DFT results

[r2SCAN with HSE06 band edges] SiB3 (Imma), Ga on Si's site, site 8h at 0 0.15 0.0 (remark: further charges may be stable): number of unpaired spins in charge state 0 = 1, number of unpaired spins in charge state -1 = 0.00
[r2SCAN+rVV10] CmI3 (R-3): calculated Eg^dir = 2.75 eV
[hybrid DFT (HSE06)] fluorite CaF2, complex of hydrogen in an interstitial position and yttrium incorporated on the calcium sublattice (remark: Y_Ca–H_i(+2) is lower with its parts further apart): total spin moment for q = +2 = 0 Bohr magnetons
[DFT (r2SCAN)] orthorhombic ZnSiN2: energy above hull (E_hull) = 0.0 meV per atom, E_coh = 4.90 eV/atom, density ρ = 4.91 g/cm³
[r2SCAN+rVV10] B1 O3 Sb1 (Cc): calculated band gap energy Eg of the free-standing monolayer = 4.51 eV, calculated minimum direct band gap of the monolayer = 4.52 eV
[DFT (r2SCAN)] Co1 Ir1 O6 Sr3 (R-3c): magnetisation μ0M = 0.32 T
[DFT (r2SCAN)] Al2 P4 Sr3 (C2/c): energy above hull (E_hull) = 0.0 meV per atom, E_coh = 4.09 eV/atom, density ρ = 3.26 g/cm³
[DFT (r2SCAN)] Na1 S7 Si1 Y3 (P6_3), (10-10) surface plane, top layer a half-occupied layer of Na, then S, from the bulk band edges: E_vac − E_CBM = 1.71 eV
[DFT (r2SCAN)] AgCuAl2S4 (I-42m), (103) surface, ending in half a plane of Ag over S: mean surface energy γ = 0.54 J/m2, average isotropic surface stress (positive = tensile) = 0.6 N/m
[hybrid DFT (HSE06)] beta-Si3N4 (P63/m), Hf on Si's site next to Hf on Si's site: total spin moment for q = 0 = 0 Bohr magnetons, total spin moment for q = -1 = 1 Bohr magnetons, total spin moment for q = -2 = 0 Bohr magnetons
[DFT (r2SCAN)] F1 O3 Sc1 Sr2 (P4/nmm), (101) surface plane, top layer O (out of ScO), then Sc (out of ScO) and OF: depth of empty surface states below the conduction band minimum = 0.57 eV, isotropic part of the surface stress tensor (positive for tension) = 1.4 N/m
[hybrid DFT (HSE06)] ZrSiO4 (I41/amd), N on O's site next to P on Si's site (remark: N_O–P_Si(+5) may not be converged; the host may rearrange around N_O–P_Si(+5); the host may rearrange around N_O(+4)): binding energy of the complex for (N(O)-P(Si))⁺⁵ from N(O)⁺⁴ + P(Si)⁺¹ (> 0 is attractive) = -1.85 eV
[r2SCAN+rVV10 with HSE06 band edges] In4 Se3 (Pnnm), arsenic incorporated on the selenium sublattice, 4g site at (0.35, 0.1, 0): trap level Et − Ev (-1/0) = 0.01 eV, trap depth Ec − Et (-1/0) = 0.59 eV
[DFT (r2SCAN)] C1 N1 Ti2 (P4/mmm), neutral carbon vacancy, C-rich: defect formation enthalpy ΔHf = 0.80 eV
[DFT (r2SCAN)] B3 F1 O9 Sr5 (Pnma), neutral oxygen vacancy, lattice site 8d, (x, y, z) = (0.22, 0.04, 0.6), μ_O at the O-rich limit: defect formation enthalpy ΔHf = 6.50 eV
[hybrid DFT (HSE06)] La2 O9 W2 (P-1), interstitial lanthanum: trap level Et − Ev (+2/+3) = 3.38 eV, trap depth Ec − Et (+2/+3) = 1.11 eV
[DFT (r2SCAN)] Al3 Ge4 La2 (Cmce), (001) surface plane, top layer a half-occupied layer of Al, then Ge: E_vac − EF = 3.80 eV
[hybrid DFT (HSE06)] Sr2ScSbO6 (P21/c), (10-1) surface, ending in O over O and O, from the bulk band edges: ionization potential = 7.44 eV
[DFT (r2SCAN)] Ni2 O4 Zn1 (I4_1/a), (110) surface plane, top layer a half-occupied layer of Zn, then O: surface formation energy = 1.21 J/m2
[r2SCAN with HSE06 band edges] Ba1 O6 Ta2 (P-31m), potassium incorporated on the barium sublattice: trap level Et − Ev (-1/0) = 1.04 eV, trap depth Ec − Et (-1/0) = 4.89 eV
[DFT (r2SCAN)] Ag2 O2 Pb1 (C2/c), (20-1) surface plane, top layer a half-occupied layer of PbO2, then 2 Ag, from the bulk band edges: ionization potential = 5.48 eV
[r2SCAN+rVV10] Cs2SnI6 double perovskite, (331) surface plane, top layer 2 I (out of CsI3), then CsI (out of CsI3) and Sn, from the bulk band edges: E_vac − E_CBM = 5.87 eV
[r2SCAN with HSE06 band edges] Al1 N1, cerium incorporated on the aluminum sublattice: trap level Et − Ev (0/+1) = 2.96 eV, trap depth Ec − Et (0/+1) = 2.64 eV, trap level Et − Ev (-1/0) = 5.49 eV, trap depth Ec − Et (-1/0) = 0.11 eV
[DFT (r2SCAN)] NaAuS4O14 (P21/c), (010) surface, ending in O over O, S and 2 O, from the bulk band edges: E_vac − E_CBM = 6.90 eV
[hybrid DFT (HSE06)] bixbyite In2O3 (Ia-3), Ge on In's site next to interstitial F (remark: Ge_In–F_i can rearrange into a lower defect; shallow levels aren't counted): highest stable charge state q_max = 1 e, most negative thermodynamically stable charge state = 0 e
[DFT (r2SCAN)] Mg1 Sn3 Sr2 Zn4 (P-4m2), (001) surface plane, top layer a half-occupied layer of Sr, then Sn and, on the other side, top layer a half-occupied layer of Sr, then Zn: mean surface energy γ = 0.93 J/m2, average isotropic surface stress (positive = tensile) = 0.4 N/m
[hybrid DFT (HSE06)] H3 N1 O6 Sr2 (P-62m), lanthanum incorporated on the strontium sublattice (remark: further charges may be stable): trap level Et − Ev (0/+1) = 4.02 eV, trap depth Ec − Et (0/+1) = 0.72 eV
[r2SCAN+rVV10 with HSE06 band edges] S3 Sn1 Zr1 (Pnma), niobium incorporated on the zirconium sublattice: trap level Et − Ev (0/+1) = 0.89 eV, trap depth Ec − Et (0/+1) = 0.64 eV, trap level Et − Ev (-1/0) = 1.20 eV, trap depth Ec − Et (-1/0) = 0.33 eV, trap level Et − Ev (-2/-1) = 1.41 eV, trap depth Ec − Et (-2/-1) = 0.12 eV
[DFT (r2SCAN)] Ir5 Mn1 (P2/m), (100) surface plane, top layer a half-occupied layer of Mn, then Ir: outward displacement of the outermost Mn atoms relative to the slab centre = -0.11 Å
[hybrid DFT (HSE06)] zinc-blende InP (F-43m), Mg on In's site next to a vacancy of P: total spin moment for q = +2 = 0 Bohr magnetons, total spin moment for q = 0 = 0 Bohr magnetons
[r2SCAN with HSE06 band edges] tetragonal In2S3, hydrogen in an interstitial position, in the growth regime where the defect forms most readily: defect formation energy with EF halfway between the VBM and CBM = 0.29 eV
[hybrid DFT (HSE06)] Ti3O3N2 (Cm), interstitial Ti: trap level Et − Ev (+3/+4) = 1.99 eV, trap depth Ec − Et (+3/+4) = 0.99 eV, trap level Et − Ev (+2/+3) = 2.48 eV, trap depth Ec − Et (+2/+3) = 0.49 eV